A neutral Ir antisite on the Ta site (Ir<sub>Ta</sub>) in TaIr<sub>5</sub> (Cmmm, no. 65) (36-atom cell, Ta-rich) was studied in DFT-HSE06 (remark: doubtful: it includes the strain energy of another functional's geometry), where its formation energy equals 4.56 eV. Within DFT-r2SCAN, a neutral vacant S site (Va<sub>S</sub>) (next to 4 Zn) in MgZn<sub>5</sub>S<sub>3</sub>Se<sub>3</sub> (Cm, no. 8) (36-atom cell, from the pure elements) is found to have a formation energy of 4.15 eV. A neutral vacant Ba site (Va<sub>Ba</sub>) (site 2 of 2) in Ba<sub>2</sub>PtNi (R3m, no. 160) (28-atom cell, from the pure elements) was studied in r2SCAN+rVV10 (remark: doubtful: it includes the strain energy of another functional's geometry), where its formation energy equals 2.34 eV. Within DFT-PBEsol, a neutral Ag interstitial (Ag<sub>i</sub>) in Au<sub>3</sub>Ag<sub>2</sub> (I4/mmm, no. 139) (25-atom cell, Ag-rich) is found to have a formation energy of 4.05 eV. Within DFT-HSE06, a neutral Ge antisite on the Sr site (Ge<sub>Sr</sub>) in SrGeSe<sub>3</sub> (C2/m, no. 12) (30-atom cell, from the pure elements) (remark: doubtful: it includes the strain energy of another functional's geometry) is found to have a formation energy of 4.46 eV. The neutral C interstitial (C<sub>i</sub>) in ZrPd<sub>2</sub> (I4/mmm, no. 139) (27-atom cell, Zr-rich) was studied in PET-MAD-S 1.6 (machine-learned potential), where its formation energy equals 1.25 eV. A neutral vacant C site (Va<sub>C</sub>) (site 1 of 2) in Hf<sub>5</sub>Ga<sub>2</sub>C<sub>3</sub> (C2/m, no. 12) (30-atom cell, from the pure elements) was studied in r2SCAN+D3(BJ) (remark: doubtful: it includes the strain energy of another functional's geometry), where its formation energy equals 3.72 eV. A neutral Cd vacancy in CdHg2ZnTe4 (P-42m) (32-atom cell, from the pure elements) was studied in DFT-PBEsol (remark: doubtful), where its formation energy equals 1.79 eV. Within DFT-PBEsol, a neutral vacant Fe site (Va<sub>Fe</sub>) (site 2 of 2) in YFe<sub>6</sub>Ga<sub>6</sub> (Immm, no. 71) (26-atom cell, from the pure elements) is found to have a formation energy of 1.92 eV. Within SevenNet-l3i5 (machine-learned potential), a neutral vacant Pd site (Va<sub>Pd</sub>) (10-fold site) in Pd<sub>3</sub>Pb<sub>2</sub>Te<sub>2</sub> (Pmmn, no. 59) (28-atom cell, from the pure elements) is found to have a formation energy of 0.65 eV. Within DFT-r2SCAN, a neutral vacant Mg site (Va<sub>Mg</sub>) in MgZn<sub>3</sub>Se<sub>3</sub>Te (Amm2, no. 38) (32-atom cell, from the pure elements) is found to have a formation energy of 4.84 eV. A neutral Pb antisite on the Bi site (Pb<sub>Bi</sub>) in PbBi<sub>2</sub>S<sub>4</sub> (R-3m, no. 166) (28-atom cell, from the pure elements) was studied in r2SCAN+rVV10, where its formation energy equals 0.40 eV. A neutral vacant Ga site (Va<sub>Ga</sub>) (site 3 of 6) in Ga<sub>6</sub>AlP<sub>6</sub>As (R3m, no. 160) (42-atom cell, from the pure elements) was studied in DFT-PBEsol, where its formation energy equals 3.96 eV. A neutral vacant Mo site (Va<sub>Mo</sub>) (site 4 of 5) in TaMo<sub>7</sub>N<sub>8</sub> (Cm, no. 8) (32-atom cell, from the pure elements) was studied in MACE-MPA-0 (machine-learned potential) (remark: doubtful), where its formation energy equals 0.92 eV. A neutral La interstitial in La3Pd (Cmcm) (24-atom cell, Pd-rich) was studied in DFT (LDA) (remark: doubtful: it includes the strain energy of another functional's geometry), where its formation energy equals 1.07 eV. Within DFT-PBEsol, a neutral vacant Mn site (Va<sub>Mn</sub>) in MnIr<sub>7</sub> (I4/mmm, no. 139) (32-atom cell, Ir-rich) is found to have a formation energy of 1.83 eV.